{"formula": "zinc-blende InP", "sg": "F-43m", "case": "Se on P's site next to interstitial H, charge 0, atom: Se with 4 In at 2.68 to 3.13 Å, part of the defect", "xc": "r2SCAN", "ground-state q_Bader(Se) [e]": -0.76}
{"formula": "zinc-blende ZnSe", "sg": "No. 216", "case": "N at the Se position (N_Se), charge -1, atom: Se with 4 Zn at 2.44 to 2.55 Å, 3.9 Å from the defect", "xc": "r2SCAN", "ground-state q_Bader(Se) [e]": -0.82, "change in Se Bader charge relative to the perfect crystal [e]": -0.01}